crystal & symmetry & theory & result \\
\hline
zirconium molybdate & Pmn2_1, No. 31 & DFT (r2SCAN) & rms vibrational amplitude of Zr in the a direction at 298 K 0.081 angstrom; u_rms(Zr) along b at 298 K 0.095 angstrom; Zr c-axis RMS displacement at 298 K 0.085 angstrom; rms vibrational amplitude of Mo in the a direction at 298 K 0.100 angstrom; u_rms(Mo) along b at 298 K 0.099 angstrom; Mo c-axis RMS displacement at 298 K 0.101 angstrom \\
La2MgNbO6 & P21/c & DFT (r2SCAN) & rms vibrational amplitude of Nb in the a direction at 298 K 0.059 angstrom; u_rms(Nb) along b at 298 K 0.064 angstrom; Nb c-axis RMS displacement at 298 K 0.059 angstrom; rms vibrational amplitude of O in the a direction at 298 K 0.082 angstrom; u_rms(O) along b at 298 K 0.088 angstrom; O c-axis RMS displacement at 298 K 0.083 angstrom \\
Cu2BeSnS4 & I-42m & DFT (r2SCAN) & S c-axis RMS displacement at 298 K 0.088 angstrom; √⟨u_⊥c²⟩ of S at 298 K 0.091 angstrom \\
Sr2HfSnO6 & P2_1/c, No. 14 & DFT (r2SCAN) & rms vibrational amplitude of Sr in the a direction at 298 K 0.081 angstrom; u_rms(Sr) along b at 298 K 0.087 angstrom; Sr c-axis RMS displacement at 298 K 0.082 angstrom; rms vibrational amplitude of Hf in the a direction at 298 K 0.054 angstrom; u_rms(Hf) along b at 298 K 0.054 angstrom; Hf c-axis RMS displacement at 298 K 0.054 angstrom \\
B-type aluminum metaphosphate & - & DFT (r2SCAN) & rms vibrational amplitude of O in the a direction at 298 K 0.100 angstrom; u_rms(O) along b at 298 K 0.098 angstrom; O c-axis RMS displacement at 298 K 0.097 angstrom \\
Na2Mg(SeO4)2·2H2O & P-1 & DFT (r2SCAN) & rms vibrational amplitude of Na in the a direction at 298 K 0.132 angstrom; u_rms(Na) along b at 298 K 0.135 angstrom; Na c-axis RMS displacement at 298 K 0.169 angstrom; rms vibrational amplitude of Mg in the a direction at 298 K 0.094 angstrom; u_rms(Mg) along b at 298 K 0.100 angstrom; Mg c-axis RMS displacement at 298 K 0.095 angstrom \\
CuSbS3 & R-3, No. 148 & r2SCAN+rVV10 & Cu c-axis RMS displacement at 298 K 0.162 angstrom; √⟨u_⊥c²⟩ of Cu at 298 K 0.097 angstrom; Sb c-axis RMS displacement at 298 K 0.147 angstrom; √⟨u_⊥c²⟩ of Sb at 298 K 0.077 angstrom; S c-axis RMS displacement at 298 K 0.139 angstrom; √⟨u_⊥c²⟩ of S at 298 K 0.090 angstrom \\
Ca2ZrTiSi2O10 & P-1, No. 2 & DFT (r2SCAN) & rms vibrational amplitude of O in the a direction at 298 K 0.080 angstrom; u_rms(O) along b at 298 K 0.078 angstrom; O c-axis RMS displacement at 298 K 0.087 angstrom \\
CuGa5S8 & P-42m, No. 111 & DFT (r2SCAN) & Cu c-axis RMS displacement at 298 K 0.114 angstrom; √⟨u_⊥c²⟩ of Cu at 298 K 0.128 angstrom; Ga c-axis RMS displacement at 298 K 0.095 angstrom; √⟨u_⊥c²⟩ of Ga at 298 K 0.091 angstrom; S c-axis RMS displacement at 298 K 0.092 angstrom; √⟨u_⊥c²⟩ of S at 298 K 0.095 angstrom \\
2H-AuAlO2 & P6_3/mmc, No. 194 & DFT (r2SCAN) & Au c-axis RMS displacement at 298 K 0.059 angstrom; √⟨u_⊥c²⟩ of Au at 298 K 0.069 angstrom; Al c-axis RMS displacement at 298 K 0.065 angstrom; √⟨u_⊥c²⟩ of Al at 298 K 0.057 angstrom; O c-axis RMS displacement at 298 K 0.063 angstrom; √⟨u_⊥c²⟩ of O at 298 K 0.065 angstrom \\
Gd2Si2O7 & C2/m & DFT (r2SCAN) & rms vibrational amplitude of O in the a direction at 298 K 0.089 angstrom; u_rms(O) along b at 298 K 0.106 angstrom; O c-axis RMS displacement at 298 K 0.094 angstrom \\
SrGaAlS4 & P4/nbm, No. 125 & DFT (r2SCAN) & S c-axis RMS displacement at 298 K 0.092 angstrom; √⟨u_⊥c²⟩ of S at 298 K 0.106 angstrom \\